DFT results

cyclo[C(CH2CH3)(O)CHCHCHCH]* → EtCp* + O* on Ru(0001) was studied in rev-vdW-DF2, where its TS C···O distance (bond cleavage) equals 1.80 Å, its magnitude of the imaginary frequency at the transition state in the rigid-slab approximation equals 383 1/cm, its Q_ads^TS (Bader, net) equals -0.94 e and its ZPE(TS) − ZPE(reactant state) equals -0.04 eV.
an isolated pair of neutral Tc and Rh atoms (lowest electronic state found, relative to the separate atoms) was studied in scalar-relativistic Hartree-Fock (remark: not checked against measurements), where its E_int at R = 1.3 Å equals 44.21 eV, its E_int at R = 1.4 Å equals 27.82 eV, its E_int at R = 1.5 Å equals 18.04 eV, its E_int at R = 1.6 Å equals 12.49 eV, its E_int at R = 1.8 Å equals 6.137 eV and its E_int at R = 2 Å equals 3.053 eV.